DFT results

EuGa₂H₈ (space group I4̄) / HSE06 / maximum atomic magnetic moment μ_max 6.75 μ_B / volume magnetization μ_0M 0.56 T / magnetic energy difference ΔE = E_other − E_FM (lowest-energy other order) 0.0 meV per magnetic atom
KCrI3 (space group Pnma) / PBE / maximum atomic magnetic moment μ_max 3.74 μ_B / volume magnetization μ_0M 0.26 T / magnitude of the spin polarization at the Fermi level 100 % / magnetic energy difference ΔE = E_other − E_FM (lowest-energy other order) 33 meV per magnetic atom
Ag₇MnO₂ (space group C2/m) / r²SCAN / maximum atomic magnetic moment μ_max 2.95 μ_B / volume magnetization μ_0M 0.00 T / magnitude of the spin polarization at the Fermi level 0.0 % / magnetic energy difference ΔE = E_other − E_FM (lowest-energy other order) -60 meV per magnetic atom
Be₃GaMn₂ (space group R3̄m) / LDA / maximum atomic magnetic moment μ_max 1.45 μ_B / volume magnetization μ_0M 0.58 T / magnitude of the spin polarization at the Fermi level 14 % / magnetic energy difference ΔE = E_other − E_FM (lowest-energy other order) 31 meV per magnetic atom
Co₃U (space group Pm3̄m) / r²SCAN / maximum atomic magnetic moment μ_max 1.32 μ_B / volume magnetization μ_0M 0.16 T / magnitude of the spin polarization at the Fermi level 78 %
Fe₃ReSi₂ (space group P3̄m1) / r²SCAN / maximum atomic magnetic moment μ_max 2.75 μ_B / volume magnetization μ_0M 0.00 T / magnitude of the spin polarization at the Fermi level 0.0 % / magnetic energy difference ΔE = E_other − E_FM (lowest-energy other order) -72.3 meV per magnetic atom
TcMnRh2 (space group Pmma) / PBEsol / maximum atomic magnetic moment μ_max 2.72 μ_B / volume magnetization μ_0M 0.00 T / magnitude of the spin polarization at the Fermi level 0.0 % / magnetic energy difference ΔE = E_other − E_FM (lowest-energy other order) -258 meV per magnetic atom
Fe₅O₁₀Tl₃ (space group R3) / r2SCAN+U / maximum atomic magnetic moment μ_max 3.97 μ_B / volume magnetization μ_0M 0.25 T / magnetic energy difference ΔE = E_other − E_FM (lowest-energy other order) -213 meV per magnetic atom
CsHS₂V₂ (space group Cmcm) / r2SCAN+rVV10 / maximum atomic magnetic moment μ_max 1.71 μ_B / volume magnetization μ_0M 0.00 T / magnetic energy difference ΔE = E_other − E_FM (lowest-energy other order) -136 meV per magnetic atom
Ba2CrNbO6 (space group R3m) / r²SCAN / maximum atomic magnetic moment μ_max 2.26 μ_B / volume magnetization μ_0M 0.00 T / magnetic energy difference ΔE = E_other − E_FM (lowest-energy other order) -116 meV per magnetic atom
Fe₄Na₅O₈ (space group P1) / r2SCAN+rVV10 / maximum atomic magnetic moment μ_max 3.53 μ_B / volume magnetization μ_0M 0.05 T / magnetic energy difference ΔE = E_other − E_FM (lowest-energy other order) -252.3 meV per magnetic atom
Br₃ReSe (space group C2/m) / r2SCAN+rVV10 / maximum atomic magnetic moment μ_max 0.26 μ_B / volume magnetization μ_0M 0.00 T / magnetic energy difference ΔE = E_other − E_FM (lowest-energy other order) -11 meV per magnetic atom
Ba₂Fe₂O₃S₂ (space group R3̄c) / r²SCAN / maximum atomic magnetic moment μ_max 3.44 μ_B / volume magnetization μ_0M 0.00 T / magnetic energy difference ΔE = E_other − E_FM (lowest-energy other order) -328 meV per magnetic atom
Cl₆Rb₂TiV (space group P3̄m1) / r2SCAN+U+rVV10 / maximum atomic magnetic moment μ_max 2.45 μ_B / volume magnetization μ_0M 0.00 T / magnetic energy difference ΔE = E_other − E_FM (lowest-energy other order) -1 meV per magnetic atom
AlCo₄Fe₂Si (space group P4/mmm) / r²SCAN / maximum atomic magnetic moment μ_max 3.03 μ_B / volume magnetization μ_0M 1.44 T / magnitude of the spin polarization at the Fermi level 100 % / magnetic energy difference ΔE = E_other − E_FM (lowest-energy other order) 133 meV per magnetic atom; vs observed: Co2FeAl0.5Si0.5 (alloy, Heusler, Fm-3m): saturation moment per atom = 1.38 μB (epitaxial film, low temperature, SQUID magnetometry)
Fe2(NH3)2O3 (space group P-1) / r2SCAN+rVV10 / maximum atomic magnetic moment μ_max 3.41 μ_B / volume magnetization μ_0M 0.00 T / magnetic energy difference ΔE = E_other − E_FM (lowest-energy other order) -446 meV per magnetic atom